Calculated properties

DD-PBE0 on HSE06 geometries gives a vacancy–antimony defect pair (VGe–SbGe) in rutile GeO2 (P42/mnm, #136) (charge -2, spin 1/2, about C1 symmetry, nucleus: O with 2 Ge at 1.77 to 1.78 Å, 2.94 Å from the atom with the most spin) an isotropic ¹⁷O hyperfine coupling a of -6.61 MHz, an axial ¹⁷O hyperfine coupling b (A∥ = a + 2b) of -2.95 MHz and a net spin on the atom (in its Voronoi cell) of 0.016 electrons.

r2SCAN meta-GGA predicts that a Zn atom (bonded to 4 O; 3.40 Å from the defect) at an O vacancy with one H 2.2 Å away (charge -1; as H on metal; the missing O was bonded to 1 In, 1 Ga and 2 Zn; the metals nearest to the vacant site are Zn at 1.4 Å, Ga at 1.5 Å, Zn at 2.0 Å, In at 2.4 Å and Zn at 3.4 Å) in a-InGaZnO (In:Ga:Zn = 4:2:3) (remark: not checked against measurements; a learned potential made the glass; it may ionize in a larger cell; metals trap two of the electrons, and in HSE06 such forms are almost never as stable as charge +1; without the cell's charged background, about 0.2 eV higher per unit of positive charge; with the core hole its sign may differ) has an initial-state Zn 1s binding-energy shift (relative to its element's mean in the defect-free film) of -0.21 eV and an initial-state Zn 1s binding-energy shift (relative to the same atom without the defect) of 0.03 eV.

B3LYP-D4/C-PCM predicts that the cleavage of the Si-N bond in Si(NHSiH3)(NH2)2-NHSiH3 (Si3N4 cluster model) by aqueous HF in the presence of H3PO4 (extra explicit H2O: 3, etchant: 1 mol/L, preassociated, mechanism: associative) (remark: this method missed its lab check; probably overstates the barrier, as another protonated group would leave first; ωB97M-V's Si-N barriers are far below those from measured etch rates) has a Gibbs energy rise at 25 °C (between the two points that set ωB97M-V's barrier) of 50.1 kJ/mol.

rev-vdW-DF2 predicts that Rh(EtCp)(chd) adsorbed on Rh(111) precovered with 7.6 CO per nm² (1.57 nm² cell, chd: 1,3-cyclohexadiene) has a shortest bond from adsorbate C to surface Rh of 2.27 Å, a longest C-C bond length within the adsorbate of 1.54 Å and a longest Rh-C bond length within the adsorbate of 2.38 Å.

r2SCAN-D4/SMD//B3LYP-D4 gives the aqueous cleavage of the Sn-O bond of Sn(CH3)(OH)2-OSn(OH)2CH3 (a cluster model of a tin-oxo resist) by F⁻ (3 further explicit waters, etchant at 1 mol/L, a path on which the metal first binds the new group) (remark: this method missed its lab check; the change with temperature is unreliable; the metal has fewer neighbors than in many solids, so may react far more easily than its film; the metal may hold too few waters; ωB97M-V's barriers on metals are below measured ones; forms with a further bridge, which can be much lower, were left out) a log10 of the Eyring rate per bond in s⁻¹ (80 °C, 1 mol/L of etchant) of 8.5.

RPBE on r2SCAN geometries predicts that In_Pd in a-Pd80Si20 (averaged over sites) (remark: not checked against measurements; a learned potential made the glass; some hops end in hardly any well; only 2 sites gave a value; sites were chosen for an easy hop of the host's atom) has a barrier to hop into a neighbouring Pd vacancy of 0.11 eV.

DFT (PBEsol) predicts that diffusion of the pair of substitutional Ru and a vacancy on Al sites along the Σ5 (310)[001] symmetric tilt grain boundary in CsCl-type IrAl (remark: not checked against measurements; not relaxed in its magnetic state) has a migration barrier (along [001]) of 0.97 eV.

optB88-vdW on rev-vdW-DF2 geometries predicts that an ordered monolayer of C6H6O (R-OH → RO* + H*, R = phenyl, H* on a surface anion) on bare monoclinic ZrO2(-111) substrate (areal density 4.51 nm⁻², 2-molecule supercell) (remark: this kind of calculation missed its lab check; such changes were mostly too negative) has a change in work function on coating (the step in the vacuum level, with no band bending) of -0.51 eV.